Pb2AlNbO6 (space group P4/mmm), +2% biaxial strain in the (001) plane by LDA (remark: doubtful) -> average high-frequency dielectric constant 7.219
orthorhombic Ba₂ScTaO₆ (space group Pmm2), (010) in-plane biaxial strain of -2% by PBEsol (remark: doubtful) -> average high-frequency dielectric constant 5.170, directionally averaged long-wavelength refractive index 2.274
trigonal InGaAlP₃ (space group P3m1), keeping the InGaAlAs₃ lattice by PBEsol (remark: doubtful) -> average high-frequency dielectric constant 11.89, directionally averaged long-wavelength refractive index 3.448
zinc-blende MgS by LDA -> average high-frequency dielectric constant 4.154, directionally averaged long-wavelength refractive index 2.038, refractive index difference ne − no 0.000 [experiment: MgS (Fm-3m): refractive index = 2.271 (at 589 nm, 298 K); MgS (rock salt, Fm-3m): electronic permittivity = 5.1]